DFT results

hydroxylated monoclinic HfO2 (001) with a bridging OH density of 7.6 nm⁻², reaction O-Zr(NMe2)3* + H2O → O-Zr(NMe2)2(OH)* + HNMe2 (co-reactant's ligand exchange; following O-H* + Zr(NMe2)4 → O-Zr(NMe2)3* + HNMe2; the grafted Zr is bonded to two O and one OH of the surface), A_cell = 1.06 nm² by r²SCAN+rVV10 (remark: so low a frequency is only rough) → lower bound on the imaginary frequency of the transition state 128 cm^-1
reaction cyclo[C(CH3)(SiH2)CHCHCHCH]* → cyclo[C(CH3)(SiH)CHCHCHCH]* + H* on Si-terminated ZrSi2(021) (axes c < a < b) by harmonic transition-state theory on RPBE//rev-vdW-DF2 (remark: the barrier may be too low, as DFT didn't follow the whole path) → base-10 logarithm of the forward reaction rate constant in s⁻¹ at 200 °C 12.9, base-10 logarithm of the forward reaction rate constant in s⁻¹ at 300 °C 13.1, base-10 logarithm of the forward reaction rate constant in s⁻¹ at 400 °C 13.1, 300 °C reverse rate constant per site at unit coverages, log10(k/s⁻¹) 10.5
diffusion of Bi along the coincidence interface between Cu(111) and N-terminated TiN(111), 4:3 surface unit cells, twist angle 30°, in-plane strain in TiN of -2.4% and -2.4% by RPBE (remark: the same calculation in r2SCAN missed its lab check; an idealized interface) → segregation energy relative to the most stable site in bulk Cu (negative = favourable) -0.34 eV
Ge (space group No. 227), Pd dopant on the Ge lattice site at the Shockley partial with 90° between its line and Burgers vector, Burgers vector 1/6⟨112⟩, line along ⟨110⟩, glide plane (111), core structure: glide set, with the double-period reconstruction, one defect per 16.1 Å of line by r²SCAN (remark: not checked against measurements) → core-site defect level (0/-1) above bulk Ev 0.14 eV, core-site defect level (-1/-2) above bulk Ev 0.16 eV, (+1/0) transition level above the bulk valence band maximum for the defect in bulk material 0.03 eV, (0/-1) transition level above the bulk valence band maximum for the defect in bulk material 0.31 eV
N on O's site near the interface of amorphous Al2O3 on amorphous InGaZnO4, 2.7 Å into the amorphous InGaZnO4 from interface 2 by TASK (remark: one site in one model; a metastable level in HSE06; the defect moves or rebonds away from this site; a nearby site is lower; a lower state of another sort isn't counted; includes a wider rearrangement of the stack; an unsure charge correction; the same calculation in HSE06 missed its lab check) → +4/+3 CTL referenced to the VBM of amorphous InGaZnO4 1.13 eV
Ca atom inserted into amorphous Ta3N5, charge q = +2, average of all cells by r²SCAN (remark: a learned potential made the glass) → Bader charge of Ca in the initial-state minimum before the hop 1.57 e, total magnetic moment in the initial state of migration 0.0 Bohr magnetons, nearest-neighbor distance of Ca in the initial state of migration 2.33 Å, E_strain(IS) of the amorphous host, migration 0.92 eV
adsorbate-free β-Si3N4(0001), surface Si atom (bonded to 3 N, and to O of the adsorbate; 0.2 Å below the adsorbate-free surface's top heavy atom) beside intact adsorbed HCOOH, surface coverage 0.67 nm⁻² by r²SCAN+rVV10 (remark: the surface is metastable, as it has a lower form; at best metastable, as a reacted form is lower) → shortest Si–N bond length 1.63 Å, Si-N bond length (max) 1.83 Å, Si(surface)-O(adsorbate) bond distance 1.65 Å
diamond cubic Si (space group No. 227), Mg interstitial (Mg(i)), charge +1, spin 1/2, about Td symmetry, nucleus: Si with 4 Si at 2.36 Å, 4.73 Å from the atom with the most spin, mean of 4 alike by PBEsol on HSE06 geometries (remark: probably depends on the cell's size; sensitive to the k-mesh; the isotropic part lacks core polarization) → isotropic part of the ²⁹Si hyperfine tensor -27.1 MHz, b(²⁹Si) (A∥ = a + 2b) -0.26 MHz
the product complex of the gas-phase ligand exchange Ti(CH3)2Br2 + Al(CH3)3 → Ti(CH3)3Br + Al(CH3)2Br, singlet by r²SCAN-D4//ωB97X-D3(BJ) (remark: not checked against measurements) → 298 K enthalpy referenced to the isolated reactants -37.8 kJ/mol
CNH* → CN* + H* on the Al-terminated NiAl(100) surface by RPBE//rev-vdW-DF2 → transition-state energy relative to the adsorbed reactant 1.56 eV
HfZrO4 (space group Pc), Y on Zr's site next to interstitial H, polar orthorhombic phase, Hf and Zr in alternate (001) planes, charge -1, spin 1/2, about C1 symmetry, nucleus: Y with 7 O at 2.15 to 2.36 Å and 1 H at 2.69 Å, part of the defect, 5.09 Å from the atom with the most spin by HSE06 (remark: this charge is never the stable one) → net unpaired spin inside the atomic Voronoi polyhedron 0.003 electrons, atomic d spin population ρd (PAW sphere) 0.003 electrons
monoclinic ZrO2 (space group No. 14), substitutional Cl impurity at the O site (Cl(O)), charge +3, on the O site with 3 Zr at 2.05 to 2.16 Å, atom: Cl with 2 O at 1.80 to 2.10 Å and 5 Zr at 2.50 to 3.30 Å, part of the defect by HSE06 ΔSCF on r²SCAN geometries (remark: such values missed their lab check, which had only other elements; metastable, as the same atoms form a lower defect) → Cl 2p XPS chemical shift vs. Cl on the O site (q = +1) 2.50 eV
gaseous Zr(OMe)4(PH3), name: tetramethoxo(phosphine)zirconium by PBE0-D3(BJ)//ωB97X-D3(BJ) (remark: not checked against measurements; the ion is at best metastable) → adiabatic electron affinity EA_ad -0.24 eV, vertical detachment energy of the anion 0.82 eV
Cu (space group Fm-3m), solute Sb on the (100) surface, unreconstructed, with the step along [011], on the vicinal (9 -1 1) surface with terraces 11.4 Å wide, one Sb per 7.6 Å of step, with Sb in place of a top-layer Cu atom at the step's foot by GGA-PBEsol → Δz above the unrelaxed step-edge atoms -1.13 Å, Δx from the unrelaxed step edge (+x towards the lower terrace) 1.67 Å, closest Sb-Cu contact 2.48 Å
amorphous In-Ga-Zn-O (In:Ga:Zn = 5:1:3), O atom (neighbours In at 2.02 Å (which has 4 O), In at 2.17 Å (6 O), In at 2.18 Å (6 O); 3.15 Å from the defect) at an O vacancy with one H 2.3 Å away (charge 0; as H on metal; the missing O was bonded to 3 In and 1 Zn; the metals nearest to the vacant site are In at 1.9 Å, In at 2.0 Å, In at 2.7 Å, Zn at 2.7 Å and In at 3.4 Å) by LAK on r²SCAN geometries (remark: not checked against measurements; a learned potential made the glass; the structure isn't a minimum in HSE06; this form is never the stable one in HSE06) → ¹⁷O isotropic hfcc -41.5 MHz, ¹⁷O hyperfine tensor eigenvalue closest to zero -29.2 MHz, ¹⁷O HFC tensor principal value of intermediate magnitude -29.8 MHz, principal value of A(¹⁷O) with the largest magnitude -65.4 MHz
Al (space group Fm-3m), kink in the B step (close-packed, with a triangular microfacet) on the (111) surface, unreconstructed, from the vicinal (13 15 7) surface with kinks 9.9 Å apart and terraces 8.2 Å wide by LDA on rescaled PBEsol geometries (remark: the same calculation in r2SCAN+rVV10 missed its lab check; not converged with the slab's thickness or the k-mesh) → kink energy 81 meV, average thermal kink spacing estimated at 25 °C for non-interacting kinks 3.7 nm, average thermal kink spacing estimated at 200 °C for non-interacting kinks 1.3 nm, average thermal kink spacing estimated at 400 °C for non-interacting kinks 0.86 nm
NbSi2 (space group No. 180), vacancy-mediated migration of K, substituting for Si, as a complex with a vacant Si site by PBEsol on r²SCAN geometries (remark: not checked against measurements) → solute–vacancy binding enthalpy at 0 K (positive when the pair is bound) 2.03 eV
Co diffusion along the Σ5 (210)[001] symmetric tilt grain boundary in fcc Rh by GGA-PBEsol (remark: the same calculation in r2SCAN missed its lab check) → total activation energy for diffusion along [001] 1.73 eV, total activation energy for diffusion along [1-20] 2.37 eV, activation energy difference relative to bulk diffusion, along the easiest direction -2.06 eV, activation energy of the triple product sδD_gb minus that of bulk diffusion (easiest direction) -2.33 eV
Hf2Si2O5N2 (amorphous), reaction Si-N + HCl → Si-Cl + H-N of one molecule with one Si-N bond, a single 1.72 Å bond taken as typical, Si under attack has 2 Si–O and 2 Si–N bonds, leaving N bridges 3 Si with angles of 109° and 128° to the attacked bond by r²SCAN+rVV10 (remark: barely checked against measurements; a learned potential made the glass; other bonds change too; probably about 0.2 eV too low, to judge by coupled cluster on molecules; the search is unsure in glasses with a metal; the attacked bond doesn't fully break) → energy of the activated complex relative to the free gas and the bare glass 2.05 eV
MoC (space group No. 187), vacancy-mediated migration of Y, substituting for Mo, as a complex with a vacant Mo site by optB86b-vdW on r²SCAN geometries (remark: not checked against measurements) → solute–vacancy binding enthalpy at 0 K (positive when the pair is bound) 1.23 eV
IrO2 (space group No. 136), substitutional Os impurity at the Ir site (Os(Ir)) by optB86b-vdW on r²SCAN geometries (remark: not checked against measurements) → heat of solution of osmium (references: bulk Os and bulk Ir) -0.56 eV
Ga3AlP4 (space group P-43m), Mg on Al's site, an ordered alloy, with the pure elements as reservoirs by rev-vdW-DF2 with HSE06 band edges (remark: not checked against measurements) → formation energy ΔEf with the Fermi level at the center of the bandgap 0.60 eV, lowest-formation-energy charge state at midgap -1 e
beta-Ga2O3 (space group No. 12), Ge–Ti complex (Ge(Ga)–Ti(Ga)), charge +1, spin 1/2, on the Ga site with 4 O at a mean 1.84 Å and the Ga site with 6 O at a mean 2.00 Å, about C1 symmetry, nucleus: Ga with 4 O at 1.83 to 1.87 Å, 3.43 Å from the atom with the most spin by PBEsol on HSE06 geometries → CQ(⁶⁹Ga) 15.3 MHz, net unpaired spin inside the atomic Voronoi polyhedron 0.001 electrons
Ru atom inserted into amorphous ZrSiO4, lowest-energy site per supercell, averaged over supercells by PBEsol on r²SCAN geometries (remark: not checked against measurements; a learned potential made the glass; this method may prefer other sites) → (+3/+4) CTL above the VBM 0.84 eV